Calculated properties

Q: What does r²SCAN on HSE06 geometries give for Hg on Ge's site in rutile GeO2 (P42/mnm) (charge -1, spin 1/2, about D2h symmetry, nucleus: Ge with 6 O at 1.85 to 1.90 Å, 3.45 Å from the atom with the most spin, mean of 4 alike)?
A: The ⁷³Ge quadrupolar coupling constant is 10.9 MHz and the local spin population from Voronoi analysis is 0.000 electrons.